* diamond-cubic Ge [Fd-3m], vanadium on a lattice site, at the measured lattice, charge -1, spin 1, about Td symmetry, nucleus: Ge with 4 Ge at 2.44 to 2.45 Å, 4.02 Å from the atom with the most spin, mean of 12 alike: DD-PBE0 on HSE06 geometries (remark: the isotropic part lacks core polarization) isotropic component of the germanium-73 hyperfine tensor -4.56 MHz, ⁷³Ge dipolar hyperfine constant T (A∥ = a_iso + 2T) -0.04 MHz
* HfO2/Si(001), Si atom (bonded to 1 H at 1.51 Å, 1 O at 1.65 Å and 2 Si at 2.39 to 2.42 Å; bonded to the added H; 0.1 Å into the Si from the interface) at an O vacancy with added 2 H (charge 0; at the interface) in a stack: HSE06 (remark: one small model of the interface) silicon partial atomic charge (IAO scheme, ground state) 0.70 e
* amorphous mixed oxide of indium, gallium and zinc in the atomic proportions 2:1:3, In atom (bonded to 6 O at 2.15 to 2.37 Å), undefected host, quenched structure no. 5: HSE06 on r²SCAN geometries (remark: such values missed their lab check, which had only other elements; a learned potential made the glass) ¹¹⁵In nuclear quadrupole coupling constant (C_Q) 81 MHz
* reaction Al(CH3CH(CH2)CH3)3* → Al(CH3CH(CH2)CH3)2* + CH3CH(CH2)CH3* on Al/Sc-terminated Al3Sc(111) precovered with 2.0 acac per nm², 2.03 nm² cell, acac: acetylacetonate: RPBE//rev-vdW-DF2 (remark: the layer rearranges into a higher form than its reference, and a lower one may exist; the top lies below the separated reactants or products) transition-state level on the energy profile, with the gas-phase reactant as zero 1.86 eV